* amorphous Al2O3 with 7.2 F per nm², C atom (in C2H6In; bonded to 3 H and In; one of 2 alike) of reacted InMe3 (split into C2H6In (on F) and CH3 (on Al)), coverage 0.90 per nm²: PBEsol ΔSCF on r2SCAN+rVV10 geometries (remark: not checked against measurements; one small patch, and a learned potential made the glass; the surface is metastable, as it has a lower form; other products may be lower) ΔEB(C 1s) relative to gas-phase TMIn (C bound to 3 H and In) 1.60 eV
* 4H-SiC (P63mc), F on C's site next to P on Si's site, 4H polytype, charge +2, on the C site with 4 Si at 1.89 Å and the Si site with 4 C at 1.89 to 1.90 Å, atom: C with 1 P at 1.87 Å and 3 Si at 1.90 to 1.91 Å, 1.9 Å from the defect: HSE06 ΔSCF on r2SCAN geometries (remark: such values missed their lab check) C 1s core-level shift relative to the same site in the perfect crystal 1.26 eV, C 1s XPS chemical shift vs. the mean of all carbon sites in the defect-free crystal 1.28 eV
* a-SiO2 with OH coverage of 4.1 nm⁻², C atom (in a molecule with no bond to the surface; bonded to O and Ru; C-O 1.17 Å, C-Ru 1.86 Å) of intact adsorbed tricarbonyl(1,3-cyclohexadiene)ruthenium, at a coverage of 0.69/nm²: HSE06 ΔSCF on r2SCAN+rVV10 geometries (remark: not checked against measurements; one small patch, and a learned potential made the glass; the surface is metastable, as it has a lower form) core-level C 1s binding-energy shift (relative to C bonded to O and Ru in gaseous Ru(chd)(CO)3) -0.31 eV
* bare Mo(110), C atom (in C4H10AlO; bonded to H, O and 2 C) of reacted AlMe2(OiPr) (split into C4H10AlO (on Mo) and CH3 (on Mo)), coverage 0.89 per nm²: PBEsol ΔSCF on r2SCAN+rVV10 geometries (remark: not checked against measurements; other products may be lower) core-level C 1s binding-energy shift (relative to C bonded to H, O and 2 C in gaseous AlMe2(OiPr), after adding the adsorbate-free surface's work function) -0.51 eV
* bare Ru(0001), C atom (bonded to H and 2 C, and to 2 Ru of the surface; one of 3 alike) of intact adsorbed Mo(C6H6)2, coverage 0.99 per nm²: RPBE ΔSCF on r2SCAN+rVV10 geometries (remark: not checked against measurements; partly dissociated, with a bond stretched by over 18%; at best metastable, as a reacted form is lower) core-level C 1s binding-energy shift (relative to C bonded to H, 2 C and Mo in gaseous Mo(C6H6)2, after adding the adsorbate-free surface's work function) -0.22 eV
* bare a-InGaZnO4, C atom (in C2H6N; bonded to 3 H and N; one of 2 alike) of reacted Ti(NMe2)4 (split into C6H18N3Ti (on O and Zn) and C2H6N (on Ga)), at a coverage of 0.86/nm²: PBEsol ΔSCF on r2SCAN+rVV10 geometries (remark: not checked against measurements; one small patch, and a learned potential made the glass; other products may be lower) C 1s CLS vs. C bonded to 3 H and N in gaseous tetrakis(dimethylamido)titanium(IV) 0.19 eV
* bare GaAs(110), C atom (bonded to H, N and C; one of 2 alike) of intact adsorbed pyridine, coverage 0.74 per nm²: PBEsol ΔSCF on r2SCAN+rVV10 geometries (remark: not checked against measurements; less sure, as electrons probably drifted into a level that the hole pulls down) core-level C 1s binding-energy shift (relative to C bonded to H, N and C in gaseous pyridine) -0.47 eV
* Ir(111), with a quarter layer of O in fcc hollows (2×2), C atom (in C10H28N5Ta; bonded to 3 H and N; one of 9 alike) of reacted Ta(NMe2)5 (split into C10H28N5Ta (on Ir and O) and 2 × H (on Ir)), coverage 0.98 per nm²: RPBE ΔSCF on r2SCAN+rVV10 geometries (remark: not checked against measurements; other products may be lower) C 1s binding energy shift relative to C bonded to 3 H and N in gas-phase Ta(NMe2)5, with the work function of the adsorbate-free surface added 0.60 eV
* SiO2 (nitrided) on SiC (4H polytype, polar planes), added C atom (bonded to 4 C at 1.63 to 1.69 Å; 5.8 Å into the 4H-SiC from the interface at the Si face (0001) of 4H-SiC) at C on Si's site (charge 0; 5.8 Å into the 4H-SiC from the interface at the Si face (0001) of 4H-SiC) in a stack: PBEsol ΔSCF on HSE06 geometries (remark: atoms' shifts narrowly missed their lab check; one small model of the interface) C 1s core-level shift relative to the mean binding energy inside defect-free 4H-SiC 3.14 eV, initial-state contribution to the C 1s core-level shift relative to the mean line position inside defect-free 4H-SiC 3.21 eV, final-state shift ΔE_final(C 1s) vs. the mean line inside defect-free 4H-SiC -0.07 eV
* bare RuAl(110), C atom (bonded to 3 H and Si; one of 3 alike) of intact adsorbed SiMe3(NMe2), coverage 1.00 per nm²: r2SCAN ΔSCF on r2SCAN+rVV10 geometries (remark: not checked against measurements; the hole is probably overscreened in this small cell; a charge-transfer final state, so the main line may lie higher) shift in carbon 1s binding energy, after adding the work function of the surface without adsorbate, from that of C bonded to 3 H and one Si in N,N-dimethyltrimethylsilylamine vapour 0.29 eV, core-hole screening contribution to the C 1s BE shift with respect to C bonded to 3 H and one Si in the free Me3SiNMe2 molecule, with the pre-adsorption work function added -1.20 eV
* hydroxylated monoclinic HfO2(-111), with 2.3 terminal OH and 2.3 bridging OH per nm², C atom (bonded to N and 2 C; C-N 1.35 Å, C-C 1.40 to 1.41 Å) of intact adsorbed benzotriazole, coverage 0.76 per nm²: HSE06 ΔSCF on r2SCAN+rVV10 geometries (remark: not checked against measurements) core-level C 1s binding-energy shift (relative to C bonded to N and 2 C in gaseous benzotriazole, 1.36, 1.39 and 1.41 Å from its heavy neighbours) -0.43 eV
* monoclinic zirconium dioxide, C_{O}–Cl_{O} pair, charge -1, on the O site with 4 Zr at 2.15 to 2.27 Å and the O site with 3 Zr at 2.05 to 2.16 Å, atom: C with 4 Zr at 2.14 to 2.19 Å and 2 O at 2.72 to 2.76 Å, part of the defect: HSE06 ΔSCF on r2SCAN geometries (remark: such values missed their lab check) C 1s XPS chemical shift vs. interstitial C (q = +4) -12.01 eV
* β-Si3N4(0001) slab terminated by 6.0 NH2 and 6.0 NH per square nanometer of surface, C atom (in C10H24MoN3; bonded to N and 3 C; one of 2 alike) of the adsorbed product of the step N-H* + Mo(NtBu)2(NMe2)2 → N-Mo(NtBu)2(NMe2)* + HNMe2, at a coverage of 0.67/nm²: HSE06 ΔSCF on r2SCAN+rVV10 geometries (remark: not checked against measurements; the product may have lower forms) core-level C 1s binding-energy shift (relative to C bonded to N and 3 C in gaseous Mo(NtBu)2(NMe2)2) -0.78 eV
* bare TiN(100), C atom (bonded to 3 H and S) of intact adsorbed MeSH, coverage 0.86 per nm²: RPBE ΔSCF on r2SCAN+rVV10 geometries (remark: not checked against measurements) core-level C 1s binding-energy shift (relative to C bonded to 3 H and S in gaseous MeSH, after adding the adsorbate-free surface's work function) -2.64 eV
* bare (110)-oriented tungsten surface, C atom (in C4F3; bonded to F and C, and to 2 W of the surface) of reacted hexafluorobutadiene (split into 3 × F (on W) and C4F3 (on W)), at a coverage of 0.88/nm²: PBEsol ΔSCF on r2SCAN+rVV10 geometries (remark: not checked against measurements; other products may be lower) C 1s XPS chemical shift vs. C bonded to 2 F and C in C4F6 vapor with the adsorbate-free substrate's work function added -5.59 eV